DFT results

When one impact of a neutral 25 eV Ar atom on SiO2 in the α-cristobalite phase with 4.9 Cl atoms per nm² on its (101) facet (θ = 0°, impact point 0.1 Å from the uppermost Si atom, impact parameter 0.79 Å to an Cl at +1.9 Å and 0.10 Å to an Si at 0 Å relative to the top, Ts = 0 K) is calculated with PBEsol on r²SCAN geometries (remark: not checked against measurements; one trajectory, not a mean), the net energy change of the relaxed slab plus any departed species at rest, relative to the pristine slab and the free projectile is 4.28 eV.
When the OCHCC(O)O* fragmentation step giving CC(O)O* + HCO* on an Ir(100) slab is calculated with RPBE//rev-vdW-DF2, the transition-state energy relative to the adsorbed reactant is 0.99 eV.
When the complex formed by a Se substitutional and a Pt substitutional (Se_Si–Pt_Si) in Si-I (charge +1, spin 1/2, about C1 symmetry, nucleus: Se with 3 Si at 2.43 Å and 1 Pt at 2.52 Å, part of the defect, 2.52 Å from the atom with the most spin) is calculated with HSE06 (remark: sensitive to the k-mesh), the net unpaired spin inside the atomic Voronoi polyhedron is 0.017 electrons, the s-orbital spin population in the atom's PAW sphere is -0.001 electrons, the p-projected spin magnetization within the atom's PAW sphere is -0.006 electrons and the d-projected spin magnetization within the atom's PAW sphere is 0.005 electrons.
When an unsupported nanowire of diameter 0.43 nm with its axis along [0001], made of Cu2Al3 (P-3m1) (Al3Cu2 per period, 5 atoms in total) is calculated with RPBE on rescaled r²SCAN geometries (remark: not checked against measurements), the formation energy per atom relative to the parent bulk crystal at 0 K is 1.014 eV atom⁻¹ and the excess energy normalized by the nominal surface area at 0 K is 1.16 J m-2.
We ran HSE06 on the complex formed by F on the O site and F on the O site (F_O–F_O) in ZrSiO4 (I41/amd) (charge +1, spin 1/2, about C2 symmetry, nucleus: O with 1 Si at 1.63 Å and 2 Zr at 2.16 to 2.24 Å, 2.24 Å from the atom with the most spin, mean of 2 alike) (remark: this charge is never the stable one) and found that its ¹⁷O hyperfine coupling (Axx + Ayy + Azz)/3 is 1.46 MHz, its anisotropic part b of the ¹⁷O hyperfine interaction (A∥ = a_iso + 2b) is -0.68 MHz, its ¹⁷O quadrupole coupling constant is -3.09 MHz, its asymmetry of the EFG tensor is 0.53, its net unpaired spin inside the atomic Voronoi polyhedron is 0.009 electrons and its p-projected spin magnetization within the atom's PAW sphere is -0.001 electrons.
We ran PBEsol ΔSCF on r²SCAN+rVV10 geometries on a surface Ge atom (bonded to 2 Si and Ge, and to Cl of the adsorbate; 0.5 Å below the adsorbate-free surface's top heavy atom) beside reacted ClF3 (split into Cl (on Ge) and 3 × F (on Si)) on bare Si0.5Ge0.5(100) in the p(2×2) buckled-dimer reconstruction (0.82 nm⁻² coverage) (remark: one random arrangement of the alloy; a 3p hole stands in for the 3d one; other products may be lower) and found that its Ge 3d5/2 core ionization energy (relative to the vacuum level of the surface with no adsorbate, calibrated using one experimental peak) is 34.45 eV and its XPS chemical shift of Ge 3d5/2 from the substrate component is 0.53 eV.
When an O vacancy near the interface of amorphous Al2O3 on bixbyite In2O3(001) (0.1 Å into the bixbyite In2O3 from interface 2, at a site bonded to 1 Al + 2 In) is calculated with HSE06 (remark: one site in one model), the net spin polarization N↑ − N↓ in charge state 0 is 0.00 Bohr magnetons and the closest In–In distance across the vacancy at charge 0 is 2.77 Å.
We ran rev-vdW-DF2 on r²SCAN+rVV10 geometries on the reaction Sr-O + H2 → Sr-H + H-O of one molecule with one Sr-O bond in amorphous SrTiO3 (at one 2.54 Å bond picked for a low transition state, with the attacked Sr bonded to 7 O, and the leaving O to 1 Ti and 3 Sr at angles of 100°, 104° and 146° to the bond) (remark: barely checked against measurements; a learned potential made the glass; other bonds change too; probably about 0.2 eV too low, to judge by coupled cluster on molecules; the search is unsure in glasses with a metal; reducing the cations instead may be far more favourable; the attacked bond doesn't fully break) and found that its TS energy (relative to the isolated molecule and bare glass) is 0.38 eV.